Formula & Functional & Remark & E$_{seg}$ relative to the most stable bulk Ir site (negative = bound) [eV] \\
\hline
Si diffusion along the Σ11 (113)[1-10] symmetric tilt grain boundary in fcc Ir & r2SCAN & this method missed its lab check & -0.54 \\